Crystal; Space group; System; Theory; Remark; Result
Ir-substituted IrSi(011) (Si-terminated, one Si → Ir, site depth 1.5 Å); -; axes chosen so that b < a < c; BEEF-vdW on rescaled rev-vdW-DF2 geometries; "the same calculation in rev-vdW-DF2 missed its lab check on pure metals; a whole plane shifted sideways, so it may depend on the slab's size; reference state: a whole plane shifted sideways, so it may depend on the slab's size"; seg. energy (ref. like site at depth 4.5 Å, negative favors this site) -0.53 eV
Co in place of one N atom 2.1 Å below the TiN(100) surface; -; -; rev-vdW-DF2; "this method missed its lab check on pure metals; a lower state may have been missed; a lower magnetic state may have been missed; reference state: a lower magnetic state may have been missed"; seg. energy (ref. like site at depth 4.3 Å, negative favors this site) -0.05 eV
RhAl; Pm-3m; Co_Rh at the (110) APB, 1/2[1-11] translation, with the structure then moved off ideal parallel to the fault plane; RPBE on r²SCAN geometries; "not checked against measurements; this method finds another magnetic state"; "E_seg at the site nearest the fault plane, negative for binding 0.087 eV; E_seg at the most stable site near the fault, negative for binding 0.023 eV"
Si; P6_3/mmc; substitutional Hf on the Si site at the I3 (T2) (0001) stacking fault, in the q = 0 charge state; r²SCAN (VASP); "not checked against measurements; a lower structure may be missing"; "E_seg at the site nearest the fault plane, negative for binding 0.322 eV; E_seg at the most stable site near the fault, negative for binding -0.030 eV; Δγ per 1% of sites (dilute random solution estimate) 13.8 mJ/m²"
S_Si in ScSi(010) (Sc-terminated, site depth 2.1 Å); -; axes c < a < b; BEEF-vdW on rescaled rev-vdW-DF2 geometries; "the same calculation in rev-vdW-DF2 missed its lab check on pure metals; run without spin, though it may be magnetic; reference state: run without spin, though it may be magnetic"; seg. energy (ref. like site at depth 5.4 Å, negative favors this site) -0.32 eV
As_Zr in ZrSi2(021) (Si-terminated, site depth 4.3 Å); -; axes c < a < b; BEEF-vdW on rescaled rev-vdW-DF2 geometries; "the same calculation in rev-vdW-DF2 missed its lab check on pure metals; reference state: metastable, as a structure with a displaced host atom lies lower"; seg. energy (ref. like site at depth 4.6 Å, negative favors this site) 0.20 eV
Os; P6_3/mmc; Se replacing Os at the I_2 fault, (0001) plane,; RPBE on r²SCAN geometries; "not checked against measurements; the reference site may not be converged"; E_seg at the site nearest the fault plane, negative for binding -0.753 eV
Pt; Fm-3m; substitutional Ga solute on the Pt site at a coherent (111) twin boundary; r2SCAN; not checked against measurements; "E_seg at the site nearest the fault plane, negative for binding 0.013 eV; E_seg at the most stable site near the fault, negative for binding -0.012 eV"
BAs; F-43m; interstitial He at the coherent twin boundary on (111), a rotation twin, charge 0; PBEsol on rescaled r²SCAN geometries (VASP); not checked against measurements; segregation energy for the most stable site in the planar fault, with negative values meaning binding -0.378 eV
Mo_Ni in NiAl(100) (Al-terminated, site depth 1.4 Å); -; -; BEEF-vdW on rescaled rev-vdW-DF2 geometries; the same calculation in rev-vdW-DF2 missed its lab check on pure metals; seg. energy (ref. like site at depth 4.3 Å, negative favors this site) -0.74 eV
Al; Fm-3m; substitutional S solute on the Al site at a coherent (111) twin boundary; r²SCAN (VASP); "not checked against measurements; a lower structure may be missing"; E_seg at the site nearest the fault plane, negative for binding -0.236 eV
Sc in place of one Ni atom 0.3 Å below the Ni/Si-terminated NiSi(111) surface; -; axes b < a < c, Sc relaxes off the site; rev-vdW-DF2; "this method missed its lab check on pure metals; a host atom moved far off its site; reference state: metastable, as a structure with a displaced host atom lies lower"; seg. energy (ref. like site at depth 4.0 Å, negative favors this site) -1.89 eV
Au; Fm-3m; Te on Au's site at the coherent twin boundary on (111); PBEsol on rescaled r²SCAN geometries (VASP); not checked against measurements; E_seg at the site nearest the fault plane, negative for binding -0.078 eV
BP; F-43m; substitutional Zr solute on the B site at a coherent (111) twin boundary, rotational twin, charge state +1; r²SCAN (VASP); "not checked against measurements; uncertain by about 0.005 eV from the potential step across the fault"; "dopant segregation energy at the site closest to the fault plane, taken from the side of the polar fault with the lower dopant energy, negative values meaning segregation is favored 0.239 eV; minimum segregation energy over sites near the planar fault, for the side of the polar fault on which the defect has the lower energy, negative if bound to the fault -0.081 eV"
CdSe; P63mc; interstitial Cu at the I2 stacking fault on (0001), charge +1; r²SCAN (VASP); "not checked against measurements; uncertain by about 0.01 eV from the potential step across the fault"; minimum segregation energy over sites in the planar fault, for the side of the polar fault on which the defect has the lower energy, negative if bound to the fault 0.001 eV
C; Fd-3m; vanadium on a carbon site at a coherent twin boundary (CTB) on (111), in the q = +1 charge state; HSE06 on r²SCAN geometries; "not checked against measurements; the charge may not stay on the guest; a lower structure may be missing"; "E_seg at the site nearest the fault plane, negative for binding 0.172 eV; E_seg at the most stable site near the fault, negative for binding -0.426 eV"